Formula & Case & Theory & Remark & Result \\
\hline
Ru(CH$_3$CH(CH$_2$)CH$_3$)Cl(CO)$_3$(ads) on RuAl(110) (Al/Ru termination) & - & rev-vdW-DF2 & this method missed its lab check; a ligand is bound by another atom than usual & formation energy (against Ru(s), CH4(g), H2O(g), HCl(g) and H2(g)) 3.93 eV \\
substitutional nitrogen (N_O) near the interface in an amorphous HfO$_2$-on-SiO$_2$ stack, both layers amorphous & 1.3 Å into the amorphous HfO2 from interface 1, at a site bonded to 3 Hf, Fermi level at the VBM of amorphous HfO2, against N2 molecules and O2 molecules & HISS & one site in one model; includes a wider rearrangement of the stack; not converged with the cell's size; not checked against measurements & formation energy (charge +1) 3.08 eV \\